Calculated properties

When Zn₅HgS₆ in P3m1 is calculated with LDA, the incompressibility is 81 GPa.
When ordered Al₁.₅Ga₀.₅O₃ in R3 is calculated with r²SCAN (remark: doubtful: it includes the strain energy of another functional's geometry), the formation enthalpy is -3.04 eV/atom.
We ran PET-OMAD-S (machine-learned potential) on TiMo₃N₄ in C2/m and found that its VRH shear modulus G is 200.4 GPa and its E_Hill is 497.5 GPa.
We ran GGA-PBE on Fe₂MnPd₃Ni₂ in Amm2 (remark: not the ground state) and found that its calculated energy gap is 0.00 eV.